1. MgSnN2 (Pna21), Al on Sn's site: HSE06 (remark: further charges may be stable) acceptor ionization energy (0/-1) 0.50 eV, (0/-1) level's depth below the conduction band minimum 1.77 eV
2. half-Heusler NiScSb, hydrogen interstitial (Hᵢ): DD-RSH-CAM (+1/0) level relative to the valence band maximum 0.08 eV, donor ionization energy (+1/0) 0.03 eV
3. ordered In₀.₂₅Ga₀.₇₅N (P3m1, trigonal), nitrogen-on-indium antisite defect (N_{In}): r2SCAN with HSE06 band edges spectral width of the emission at T = 300 K (h⁺ capture, initial q = 0) 0.33 eV
4. PtLaSr₂O₆ (P2₁/c, monoclinic), (001)-oriented surface, O termination above 2 Sr and, on the other side, 2 O termination above LaPt: r²SCAN average surface energy 1.07 J/m2, mean tensile surface stress τ (in-plane average) 0.4 N/m
5. Sr₄Hf₂.₂₈₆Ti₀.₇₁₄O₁₀ (I4/mmm, tetragonal), disordered solid solution: HSE06 calculated bandgap 4.40 eV
6. Cu₂La₂O₂TeS (P4mm, tetragonal), sulfur monovacancy (V_{S}): HSE06 (remark: further charges may be stable) (0/-2) level relative to the valence band maximum 1.80 eV, (0/-2) level's depth below the conduction band minimum 0.50 eV
7. layered perovskite Ti₂Ca₃O₇, titanium-on-calcium antisite defect (Ti_{Ca}), site multiplicity 8, Wyckoff letter b, coordinates 0.19, 0.24, 0.08: HSE06 (remark: further charges may be stable) (+2/+1) level relative to the valence band maximum 3.95 eV, (+2/+1) level's depth below the conduction band minimum 0.11 eV
8. Mg₉CuO₁₀ (C2/m, monoclinic), (30-1)-oriented surface, Mg9CuO10 termination above Mg9CuO10, from the bulk band edges: HSE06 electron affinity 1.99 eV
9. c-boron nitride, boron–nitrogen divacancy (V_{B}–V_{N}): r²SCAN (+2/+1) level relative to the valence band maximum 0.64 eV, (+1/0) level relative to the valence band maximum 1.32 eV, acceptor ionization energy (0/-1) 1.67 eV, (-1/-2) level relative to the valence band maximum 2.43 eV
10. zinc selenide (ZnSe) (F-43m, cubic), vacancy-mediated nitrogen diffusion on the selenium sublattice, zinc-blende, +1 charge state: r²SCAN 3D migration barrier 2.66 eV, highest TS energy among impurity hops 2.66 eV
11. Ta₃Bi₇O₁₈ (P1, triclinic): r²SCAN formation energy per atom -2.02 eV per atom
12. VP₂O₇ (Fdd2, orthorhombic), (100)-oriented surface, O termination above P: r2SCAN+U perpendicular relaxation of the outermost oxygen atoms away from the slab's central plane 0.02 Å
13. MgZn2Se3 (Cc), (010) surface, ending in MgZnSe2 over MgZnSe2, from the bulk band edges: r²SCAN electron affinity 3.75 eV
14. V₂Bi₄O₁₁ (Cm, monoclinic), oxygen monovacancy (v_{O}), Wyckoff site 2a, (x, y, z) = (0.92, 0, 0.75), atomic chemical potentials minimizing the defect formation energy: r2SCAN with HSE06 band edges (remark: further charges may be stable; The perfect crystal gains by a distortion that a defect or a carrier set off in another calculation, so it is probably unstable at 0 K, and these numbers are for the undistorted form) formation energy with the Fermi level at midgap -0.75 eV
15. Fe₃MnSi₄ (R3, rhombohedral), (10-11)-oriented surface, FeSi termination above Si and, on the other side, FeSi termination above MnSi: r²SCAN average surface energy 1.99 J/m2, mean tensile surface stress τ (in-plane average) 1.8 N/m
16. InZn₅Ca₁₂ (Immm, orthorhombic), (011)-oriented surface, a half-occupied layer of In termination above Ca: r²SCAN perpendicular relaxation of the outermost indium atoms away from the slab's central plane -0.50 Å